Calculated properties

TiCo (Pm-3m), -2.4% uniaxial strain along [111]
functional: HSE06
remark: doubtful
largest local magnetic moment (spin contribution): 1.585 Bohr magnetons

orthorhombic BrCl2INiRb2 (Amm2, #38), in the unit cell of Rb2PdBrCl2I
functional: HSE06
calculated direct band gap: 2.667 eV

Mg2GdCu (I4/mmm)
functional: HSE06
electronic density of states near the Fermi level (within about 0.4 eV): 0.428 states/eV per atom
shear modulus (VRH average): 15.14 GPa
VRH Young's modulus: 40.90 GPa
highest Γ-point phonon frequency of the simulation cell: 242.3 cm-1
largest local magnetic moment (spin contribution): 7.394 Bohr magnetons
Poisson's ratio (Hill): 0.351

LiFe3C (Pm-3m)
functional: AM05
magnetic moment: 1.01 μB per atom

beta-magnesium pyrovanadate, +0.5% axial strain in the [010] direction
functional: r2SCAN+rVV10
E(ε) − E(0): 0.131 meV/atom
σ_uniaxial (tensile > 0): 0.588 GPa

rhombohedral Au3In2 (R-3m, #166)
functional: LDA
electronic density of states near the Fermi level (within about 0.2 eV): 0.340 states/eV per atom
energy relative to the P-3m1 phase: 97.58 meV/atom

IrPTe (P21/c)
functional: HSE06
calculated direct band gap: 1.686 eV

AgAlTiO4 (I-4)
functional: PBEsol
remark: doubtful
hole effective mass (harmonic mean over directions): 3.596 mₑ

CoRh (Pnma)
functional: r2SCAN+SOC
electronic density of states near the Fermi level (within about 0.2 eV): 0.768 states/eV per atom
largest local magnetic moment (spin contribution): 2.094 Bohr magnetons
maximum magnitude of the site-projected orbital moment: 0.097 Bohr magnetons

tetragonal Al5CuRu4 (P4/mmm, #123)
functional: MACE-MPA-0 (machine-learned potential)
formation energy: -0.61 eV per atom

tetragonal MnTi4 (I4/m, #87)
functional: HSE06
remark: without LO-TO splitting
highest-frequency Γ mode without LO–TO splitting: 316 cm-1

monoclinic Ga2HfZr (C2, #5), biaxial ε∥ = -3%, (100) plane
functional: PBEsol
volume: 17.6 A^3/atom